Formula  Case  Functional  Remark  Result
bare monoclinic HfO2(001)  ordered monolayer of the thiol C7H8S (R-SH → RS* + H*, R = benzyl, H* on a surface anion), 2.53 molecules per nm², 2 per cell  rev-vdW-DF2  this kind of calculation missed its lab check; such tilts were far too large; includes a rearrangement of the surface  mean tilt of the tails from the surface normal 65 degrees
gas-phase protolysis Pt(MeCp)(CH3)(OH)2 + H2O → Pt(MeCp)(OH)3 + CH4  -  PW6B95-D3(BJ)//ωB97X-D3(BJ)  the same calculation in ωB97M-V missed its lab check on activation energies  activation enthalpy at 298 K (from separated reactants, singlet path) 198.3 kJ/mol
(111)-oriented germanium in which every top surface atom carries one H atom  etch step (*Ge)SiI3 + HCl(g) → *GeH + SiI3Cl(g) (HCl breaking the last Si-Ge back bond), lateral cell size: 1.25 nm²  r²SCAN+rVV10  -  zero-point correction to the activation barrier (from the adsorbed state) -0.08 eV; zero-point correction to the transition-state energy (relative to the separated reactants) -0.05 eV; zero-point correction to the adsorption energy before reaction 0.03 eV; zero-point correction to the reaction energy (from the separated reactants to the separated products) 0.04 eV
clean β2(2×4) reconstruction of InAs(001)  reaction PH2C(CH3)3(g) → PHC(CH3)3* + H* (dissociative adsorption) at the two atoms of one dimer (bare As and bare As), outermost-layer dimer, 2.96 nm² slab cell  RPBE//r²SCAN+rVV10  r2SCAN+rVV10 missed its lab check on barriers; the adsorbed state is at another site  activation barrier (from the adsorbed state) 1.67 eV